Compound	Symmetry	Case	Theory	Remark	Result
Ta2W4Mo	Cm	(010) surface, 9.0 Å film	hybrid DFT (HSE06)	-	electronic DOS in a window of about ±0.2 eV centered on the Fermi energy 0.495 states/eV per atom
TaSn2S6	C2/m, No. 12	sheet, number of layers: 1	HSE06+D3(BJ)	doubtful: it includes the strain energy of another functional's geometry	E_form -0.64 eV per atom
Zr3ZnO	Cmcm, No. 63	-	vdW-DF3-opt2	-	electronic DOS in a window of about ±0.4 eV centered on the Fermi energy 0.717 states/eV per atom
Rb2CdF4(0 0 1) slab	I4/mmm, No. 139	d_slab = 6.9 Å	DFT-PBEsol	-	calculated smallest valence-to-conduction band gap at the same k-point 4.715 eV